Computed values

According to HSE, the point defect Zn$_{\mathrm{Mo}}$ in 3R-MoS$_2$ (remark: a charge may not be stable) has a (2-/3-) defect level above the top of the valence band of 1.30 eV and a (2-/3-) defect level below the bottom of the conduction band of 0.03 eV.
According to DD-RSH-CAM, Ag on Zr's site in ZrO2 (space group Pca21) (remark: less sure for a partly filled d or f shell) has a (+/0) defect level above the top of the valence band of 1.34 eV, a donor ionization energy (+/0) of 5.12 eV, a (2-/3-) defect level above the top of the valence band of 3.10 eV and a (2-/3-) defect level below the bottom of the conduction band of 3.36 eV.
At the DD-r²SCAN level, Mg on Si's site next to a vacancy of N in β-Si3N4 (space group P63/m) (on the N site with 3 Si neighbours at a mean 1.73 Å, net spin 1 μB at charge 0 and 0 μB at charge -1) (remark: one charge is never the lowest (negative U)) shows an acceptor ionization energy (0/-) of 1.63 eV and a (0/-) defect level below the bottom of the conduction band of 5.32 eV.
At the HSE level, the point defect Ag$_{\mathrm{i}}$ in monoclinic HfO$_2$ (total magnetization (μB): 0 for q = +3, 1 for q = +2) shows a (3+/2+) defect level above the top of the valence band of 1.09 eV and a (3+/2+) defect level below the bottom of the conduction band of 4.63 eV.